Simulation summary

Calculations on hexagonal NdRh3B2 (No. 191) with r2SCAN meta-GGA yield an imaginary part of the dielectric constant due to interband transitions at 3 eV of 13 and an imaginary part of the dielectric constant due to interband transitions at 5 eV of 7.9.
With r2SCAN meta-GGA, we obtain for tetragonal NbMo7 (No. 123) an imaginary part of the dielectric constant due to interband transitions at 0.5 eV of 49, an imaginary part of the dielectric constant due to interband transitions at 0.75 eV of 26, an imaginary part of the dielectric constant due to interband transitions at 1 eV of 25, an imaginary part of the dielectric constant due to interband transitions at 1.25 eV of 27, an imaginary part of the dielectric constant due to interband transitions at 1.5 eV of 32 and an imaginary part of the dielectric constant due to interband transitions at 2 eV of 29.
With r2SCAN meta-GGA, we obtain for La2Ni4Si3P (P4mm) an imaginary part of the dielectric constant due to interband transitions at 0.5 eV of 51, an imaginary part of the dielectric constant due to interband transitions at 0.75 eV of 30, an imaginary part of the dielectric constant due to interband transitions at 1 eV of 17, an imaginary part of the dielectric constant due to interband transitions at 1.25 eV of 10, an imaginary part of the dielectric constant due to interband transitions at 1.5 eV of 10 and an imaginary part of the dielectric constant due to interband transitions at 2 eV of 14.
With r2SCAN meta-GGA, we obtain for δ-YH2 an imaginary part of the dielectric constant due to interband transitions at 3 eV of 7.5 and an imaginary part of the dielectric constant due to interband transitions at 5 eV of 4.8.
With r2SCAN meta-GGA, we obtain for orthorhombic CaScSi2 (No. 38) an imaginary part of the dielectric constant due to interband transitions at 0.5 eV of 21, an imaginary part of the dielectric constant due to interband transitions at 0.75 eV of 24, an imaginary part of the dielectric constant due to interband transitions at 1 eV of 17, an imaginary part of the dielectric constant due to interband transitions at 1.25 eV of 9.0, an imaginary part of the dielectric constant due to interband transitions at 1.5 eV of 9.9 and an imaginary part of the dielectric constant due to interband transitions at 2 eV of 11.
With r2SCAN+rVV10, we obtain for rhombohedral Sc3In3TiSe8 (No. 166) an imaginary part of the dielectric constant due to interband transitions at 0.5 eV of 1.5, an imaginary part of the dielectric constant due to interband transitions at 0.75 eV of 2.0, an imaginary part of the dielectric constant due to interband transitions at 1 eV of 4.1, an imaginary part of the dielectric constant due to interband transitions at 1.25 eV of 7.2, an imaginary part of the dielectric constant due to interband transitions at 1.5 eV of 8.2 and an imaginary part of the dielectric constant due to interband transitions at 2 eV of 5.6.
Calculations on La3Zn8Al3 (Immm) with r2SCAN meta-GGA yield an imaginary part of the dielectric constant due to interband transitions at 0.5 eV of 83, an imaginary part of the dielectric constant due to interband transitions at 0.75 eV of 58, an imaginary part of the dielectric constant due to interband transitions at 1 eV of 44, an imaginary part of the dielectric constant due to interband transitions at 1.25 eV of 39, an imaginary part of the dielectric constant due to interband transitions at 1.5 eV of 32 and an imaginary part of the dielectric constant due to interband transitions at 2 eV of 24.
Calculations on tetragonal Y2MgGa2 (No. 127) with r2SCAN meta-GGA yield an imaginary part of the dielectric constant due to interband transitions at 0.5 eV of 76, an imaginary part of the dielectric constant due to interband transitions at 0.75 eV of 47, an imaginary part of the dielectric constant due to interband transitions at 1 eV of 28, an imaginary part of the dielectric constant due to interband transitions at 1.25 eV of 19, an imaginary part of the dielectric constant due to interband transitions at 1.5 eV of 10 and an imaginary part of the dielectric constant due to interband transitions at 2 eV of 16.
With r2SCAN meta-GGA, we obtain for Ti2SbP (P63/mmc) an imaginary part of the dielectric constant due to interband transitions at 0.5 eV of 55, an imaginary part of the dielectric constant due to interband transitions at 0.75 eV of 44, an imaginary part of the dielectric constant due to interband transitions at 1 eV of 35, an imaginary part of the dielectric constant due to interband transitions at 1.25 eV of 26, an imaginary part of the dielectric constant due to interband transitions at 1.5 eV of 22 and an imaginary part of the dielectric constant due to interband transitions at 2 eV of 14.
With r2SCAN meta-GGA, we obtain for VRh8 (I4/mmm) an imaginary part of the dielectric constant due to interband transitions at 3 eV of 18 and an imaginary part of the dielectric constant due to interband transitions at 5 eV of 4.4.
Calculations on tetragonal CePd2Ge2 (No. 139) with r2SCAN meta-GGA yield an imaginary part of the dielectric constant due to interband transitions at 0.5 eV of 59, an imaginary part of the dielectric constant due to interband transitions at 0.75 eV of 52, an imaginary part of the dielectric constant due to interband transitions at 1 eV of 26, an imaginary part of the dielectric constant due to interband transitions at 1.25 eV of 18, an imaginary part of the dielectric constant due to interband transitions at 1.5 eV of 18 and an imaginary part of the dielectric constant due to interband transitions at 2 eV of 11.
Calculations on tetragonal NpMn2Ge2 (No. 139) with r2SCAN meta-GGA yield an imaginary part of the dielectric constant due to interband transitions at 0.5 eV of 47, an imaginary part of the dielectric constant due to interband transitions at 0.75 eV of 29, an imaginary part of the dielectric constant due to interband transitions at 1 eV of 26, an imaginary part of the dielectric constant due to interband transitions at 1.25 eV of 26, an imaginary part of the dielectric constant due to interband transitions at 1.5 eV of 22 and an imaginary part of the dielectric constant due to interband transitions at 2 eV of 18.
Calculations on rhombohedral LuMg3Rh4 (No. 166) with r2SCAN meta-GGA yield an imaginary part of the dielectric constant due to interband transitions at 0.5 eV of 34, an imaginary part of the dielectric constant due to interband transitions at 0.75 eV of 45, an imaginary part of the dielectric constant due to interband transitions at 1 eV of 26, an imaginary part of the dielectric constant due to interband transitions at 1.25 eV of 17, an imaginary part of the dielectric constant due to interband transitions at 1.5 eV of 15 and an imaginary part of the dielectric constant due to interband transitions at 2 eV of 11.
With r2SCAN meta-GGA, we obtain for Ca5Ge4 (C2/m) an imaginary part of the dielectric constant due to interband transitions at 0.5 eV of 8.7, an imaginary part of the dielectric constant due to interband transitions at 0.75 eV of 8.3, an imaginary part of the dielectric constant due to interband transitions at 1 eV of 8.2, an imaginary part of the dielectric constant due to interband transitions at 1.25 eV of 7.4, an imaginary part of the dielectric constant due to interband transitions at 1.5 eV of 11 and an imaginary part of the dielectric constant due to interband transitions at 2 eV of 14.
Calculations on orthorhombic Pt2InGa (No. 59) with r2SCAN meta-GGA yield an imaginary part of the dielectric constant due to interband transitions at 0.5 eV of 32, an imaginary part of the dielectric constant due to interband transitions at 0.75 eV of 28, an imaginary part of the dielectric constant due to interband transitions at 1 eV of 16, an imaginary part of the dielectric constant due to interband transitions at 1.25 eV of 13, an imaginary part of the dielectric constant due to interband transitions at 1.5 eV of 17 and an imaginary part of the dielectric constant due to interband transitions at 2 eV of 15.
Calculations on orthorhombic TiNiRhAu (No. 47) with r2SCAN meta-GGA yield an imaginary part of the dielectric constant due to interband transitions at 3 eV of 25 and an imaginary part of the dielectric constant due to interband transitions at 5 eV of 6.1.
Calculations on orthorhombic Ba2PdCuAl4 (No. 38) with r2SCAN meta-GGA yield an imaginary part of the dielectric constant due to interband transitions at 0.5 eV of 54, an imaginary part of the dielectric constant due to interband transitions at 0.75 eV of 43, an imaginary part of the dielectric constant due to interband transitions at 1 eV of 26, an imaginary part of the dielectric constant due to interband transitions at 1.25 eV of 17, an imaginary part of the dielectric constant due to interband transitions at 1.5 eV of 13 and an imaginary part of the dielectric constant due to interband transitions at 2 eV of 11.
Calculations on cubic Ga4Bi3As (No. 215) with r2SCAN+rVV10 yield an imaginary part of the dielectric constant due to interband transitions at 3 eV of 14 and an imaginary part of the dielectric constant due to interband transitions at 5 eV of 9.7.
With r2SCAN meta-GGA, we obtain for orthorhombic La2CuSi3 (No. 69) an imaginary part of the dielectric constant due to interband transitions at 0.5 eV of 38, an imaginary part of the dielectric constant due to interband transitions at 0.75 eV of 17, an imaginary part of the dielectric constant due to interband transitions at 1 eV of 18, an imaginary part of the dielectric constant due to interband transitions at 1.25 eV of 22, an imaginary part of the dielectric constant due to interband transitions at 1.5 eV of 25 and an imaginary part of the dielectric constant due to interband transitions at 2 eV of 17.
Calculations on orthorhombic CaY4S6 (No. 63) with r2SCAN meta-GGA yield an imaginary part of the dielectric constant due to interband transitions at 0.5 eV of 5.5, an imaginary part of the dielectric constant due to interband transitions at 0.75 eV of 4.0, an imaginary part of the dielectric constant due to interband transitions at 1 eV of 5.3, an imaginary part of the dielectric constant due to interband transitions at 1.25 eV of 5.4, an imaginary part of the dielectric constant due to interband transitions at 1.5 eV of 3.6 and an imaginary part of the dielectric constant due to interband transitions at 2 eV of 3.4.
Calculations on cubic HfFe4Rh (No. 216) with r2SCAN meta-GGA yield an imaginary part of the dielectric constant due to interband transitions at 3 eV of 15 and an imaginary part of the dielectric constant due to interband transitions at 5 eV of 10.
With r2SCAN meta-GGA, we obtain for ε-Ag3Sn (No. 59) an imaginary part of the dielectric constant due to interband transitions at 0.5 eV of 51, an imaginary part of the dielectric constant due to interband transitions at 0.75 eV of 29, an imaginary part of the dielectric constant due to interband transitions at 1 eV of 20, an imaginary part of the dielectric constant due to interband transitions at 1.25 eV of 22, an imaginary part of the dielectric constant due to interband transitions at 1.5 eV of 19 and an imaginary part of the dielectric constant due to interband transitions at 2 eV of 24.
Calculations on orthorhombic YPtAl4 (No. 63) with r2SCAN meta-GGA yield an imaginary part of the dielectric constant due to interband transitions at 3 eV of 18 and an imaginary part of the dielectric constant due to interband transitions at 5 eV of 7.6.
Calculations on orthorhombic ZrTaAl2 (No. 62) with r2SCAN meta-GGA yield an imaginary part of the dielectric constant due to interband transitions at 0.5 eV of 57, an imaginary part of the dielectric constant due to interband transitions at 0.75 eV of 41, an imaginary part of the dielectric constant due to interband transitions at 1 eV of 31, an imaginary part of the dielectric constant due to interband transitions at 1.25 eV of 30, an imaginary part of the dielectric constant due to interband transitions at 1.5 eV of 25 and an imaginary part of the dielectric constant due to interband transitions at 2 eV of 19.
Calculations on orthorhombic BaAg2Al5 (No. 71) with r2SCAN meta-GGA yield an imaginary part of the dielectric constant due to interband transitions at 3 eV of 17 and an imaginary part of the dielectric constant due to interband transitions at 5 eV of 3.8.
With r2SCAN meta-GGA, we obtain for tetragonal Pd4Pt5Cu (No. 123) an imaginary part of the dielectric constant due to interband transitions at 0.5 eV of 108, an imaginary part of the dielectric constant due to interband transitions at 0.75 eV of 65, an imaginary part of the dielectric constant due to interband transitions at 1 eV of 48, an imaginary part of the dielectric constant due to interband transitions at 1.25 eV of 37, an imaginary part of the dielectric constant due to interband transitions at 1.5 eV of 30 and an imaginary part of the dielectric constant due to interband transitions at 2 eV of 19.
With r2SCAN meta-GGA, we obtain for monoclinic Rh3Ir2 (No. 11) an imaginary part of the dielectric constant due to interband transitions at 3 eV of 16 and an imaginary part of the dielectric constant due to interband transitions at 5 eV of 3.9.
With r2SCAN meta-GGA, we obtain for hexagonal Hf3NiRh2Ga3 (No. 189) an imaginary part of the dielectric constant due to interband transitions at 3 eV of 18 and an imaginary part of the dielectric constant due to interband transitions at 5 eV of 13.
With r2SCAN meta-GGA, we obtain for orthorhombic Y3Zn9In2 (No. 71) an imaginary part of the dielectric constant due to interband transitions at 3 eV of 13 and an imaginary part of the dielectric constant due to interband transitions at 5 eV of 7.5.
Calculations on orthorhombic BaCu4Si2 (No. 65) with r2SCAN meta-GGA yield an imaginary part of the dielectric constant due to interband transitions at 0.5 eV of 36, an imaginary part of the dielectric constant due to interband transitions at 0.75 eV of 19, an imaginary part of the dielectric constant due to interband transitions at 1 eV of 14, an imaginary part of the dielectric constant due to interband transitions at 1.25 eV of 10, an imaginary part of the dielectric constant due to interband transitions at 1.5 eV of 11 and an imaginary part of the dielectric constant due to interband transitions at 2 eV of 14.
With r2SCAN meta-GGA, we obtain for Pt5Sn (R32) an imaginary part of the dielectric constant due to interband transitions at 3 eV of 12 and an imaginary part of the dielectric constant due to interband transitions at 5 eV of 6.9.
With r2SCAN+U, we obtain for cubic Sr2MnCrO6 (No. 225) an imaginary part of the dielectric constant due to interband transitions at 0.5 eV of 7.9, an imaginary part of the dielectric constant due to interband transitions at 0.75 eV of 1.5, an imaginary part of the dielectric constant due to interband transitions at 1 eV of 0.57, an imaginary part of the dielectric constant due to interband transitions at 1.25 eV of 0.98, an imaginary part of the dielectric constant due to interband transitions at 1.5 eV of 0.96 and an imaginary part of the dielectric constant due to interband transitions at 2 eV of 3.2.